{"compound": "unmodified ruthenium (0001)", "system": "ordered monolayer of the phosphonic acid C18H39O3P (R-PO(OH)2 → RPO3H* + ½ H2, R = octadecyl), grafting density 3.17 molecules/nm², 1 per simulation cell", "method": "BEEF-vdW on rev-vdW-DF2 geometries", "remark": "this kind of calculation missed its lab check; such changes were mostly too negative", "work function change upon coating [eV]": -2.03}
{"compound": "bare tetragonal SrTiO3(001), TiO2-ended", "system": "ordered monolayer of the sulfonic acid C6H6O3S (R-SO3H → RSO3* + H*, R = phenyl, H* on a surface anion), 4.95 molecules per nm², 3 per cell", "method": "BEEF-vdW on rev-vdW-DF2 geometries", "remark": "this kind of calculation missed its lab check; such changes were mostly too negative", "surface-dipole contribution to the work function change on coating (vacuum-level step, no band bending) [eV]": -0.82}